First-principles data

formula, symmetry, system, functional, result
In4Ga4PSb7, Pm, "Si substituting for Ga (site 1 of 4), 1 in 8", r²SCAN, calculated E_LUMO − E_HOMO 0.000 eV
K2MnCl4Br2, "I4/mmm, tetragonal", "Re_Mn, 1 out of 4", DD-RSH-CAM, calculated E_LUMO − E_HOMO 1.694 eV; net spin magnetization integrated over the cell 12 Bohr magnetons; largest atomic spin magnetic moment 3.800 Bohr magnetons
US2O9, "P-1, triclinic", "P_O (site 1 of 9), 1 out of 18", r²SCAN0, calculated E_LUMO − E_HOMO 3.297 eV; net spin magnetization integrated over the cell 1 Bohr magnetons; largest atomic spin magnetic moment 0.314 Bohr magnetons
MgCoCrS4, Imma, "neutral Co vacancy, 28-atom cell", HSE06, calculated E_LUMO − E_HOMO 0.000 eV; net spin magnetization integrated over the cell 9 Bohr magnetons; largest atomic spin magnetic moment 2.849 Bohr magnetons
LaCu4In, "F-43m, cubic", "V_Cu×, supercell of 24 atoms", optB86b-vdW, calculated E_LUMO − E_HOMO 0.000 eV
enargite-type copper selenophosphate, -, "Ag_Cu (site 1 of 2), 1 out of 12", BEEF-vdW, calculated E_LUMO − E_HOMO 0.187 eV
In4Ga2PAs5, Pm, "Ge substituting for Ga (site 1 of 2), 12.5% Ge", PBEsol, calculated E_LUMO − E_HOMO 0.000 eV
In4Ga4As3Sb5, Pmm2, "neutral As interstitial, 32-atom cell", r²SCAN, calculated E_LUMO − E_HOMO 0.000 eV
Ga7PAs2Sb4, "Imm2, orthorhombic", "V_Sb× (site 1 of 4), supercell of 28 atoms", vdW-DF-C09, calculated E_LUMO − E_HOMO 0.000 eV
MgAl2GeN4, "I-42m, tetragonal", "V_Al×, supercell of 40 atoms", DD-RSH-CAM, calculated E_LUMO − E_HOMO 1.840 eV; net spin magnetization integrated over the cell 3 Bohr magnetons; largest atomic spin magnetic moment 0.572 Bohr magnetons
In2GaPSb2, "I-4m2, tetragonal", -, r²SCAN, calculated E_LUMO − E_HOMO 0.044 eV
CrVP2O8F2, "P-1, triclinic", -, r²SCAN0, calculated E_LUMO − E_HOMO 2.069 eV; largest atomic spin magnetic moment 2.550 Bohr magnetons
Rb2CrF5, "P4/mmm, tetragonal", "O_F (2-fold site), 1 out of 20", HSEsol, calculated E_LUMO − E_HOMO 2.720 eV; net spin magnetization integrated over the cell 1 Bohr magnetons; largest atomic spin magnetic moment 2.536 Bohr magnetons
Rb2K2CdP2, R-3m, "Ba substituting for Rb, 1 in 8", HSE06, calculated E_LUMO − E_HOMO 0.000 eV
GaAl3AsSb3, P3m1, "neutral Sb-on-As antisite, 32-atom cell", N12, calculated E_LUMO − E_HOMO 0.000 eV
ZrSnS4, "Pmn21, orthorhombic", -, rev-vdW-DF2, calculated E_LUMO − E_HOMO 0.000 eV